ScGa (Cmcm), (100) surface, 11.9 Å film; HISS; workfunction: 3.9 eV
BaSr2Mg2In2 (R-3m, No. 166), (11-20) surface plane, 7.8 Å thick layer; AM05; workfunction: 1.9 eV
Rb2TcBr2I4 (C2/m, No. 12), (001) surface plane, 6.3 Å thick layer; HSE06 (remark: doubtful: a label or description may not fit the structure that was computed); workfunction: 5.7 eV
TaW5Mo4 (P4/mmm, No. 123), (110) surface plane, 8.9 Å thick layer; PBEsol; workfunction: 4.8 eV
ScPt2In, (110) film, approximately 7 Å thick, with Sn on the outermost In sites; HSE06 (remark: doubtful); workfunction: 4.3 eV
AgCu2 (I4/mmm, No. 139), (110) surface plane, 5.7 Å thick layer; r2SCAN; workfunction: 4.5 eV
Ca2Sc2Sb2P (I4/mmm, No. 139), (100) surface plane, 7.2 Å thick layer; PBEsol; workfunction: 3.4 eV
Mg6Ga2N (Fm-3m, No. 225), (111) surface plane, 9.9 Å thick layer; r²SCAN+D3(BJ)+SOC; workfunction: 3.8 eV
TaNb2VN4 (P-6m2, No. 187), (11-20) surface plane, 7.2 Å thick layer; EV93 (remark: doubtful); workfunction: 3.6 eV
LaY2In6 (P6/mmm, No. 191), (10-10) surface plane, 22.1 Å thick layer; PBEsol; workfunction: 4.1 eV
TaZn3 (P63/mmc, No. 194), (0001) surface plane, 6.7 Å thick layer; r²SCAN+SOC; workfunction: 4.4 eV
Fe4Ni, (10-11) film, about 8 Å thick ({733} on the underlying cubic axes), with Cu for the outermost Fe; GAM; workfunction: 4.2 eV
Nb5In (P4/mmm, No. 123), (110) surface plane, 9.6 Å thick layer; HSE06; workfunction: 4.6 eV
Pd5SnSe2, neutral Sn-on-Se antisite in a sheet, 32-atom cell; PBEsol (remark: doubtful); workfunction: 4.8 eV
TiV3 (P4/nmm), (100) surface, 8.9 Å film; HSE06; workfunction: 3.5 eV
NiCu2Si (I-4m2, No. 119), (100) surface plane, 3.6 Å thick layer; PBEsol; workfunction: 4.5 eV